DFT results

At the r2SCAN+rVV10 level, a surface In atom (bonded to 3 P, and to O of the adsorbate; 0.5 Å below the adsorbate-free surface's top heavy atom) beside intact adsorbed EtOH on clean InP(110) (coverage 0.68 per nm²) shows a shortest In–P bond length of 2.53 Å, a length of the longest indium–phosphorus bond of 2.54 Å and an In–O bond length to the adsorbate of 2.31 Å.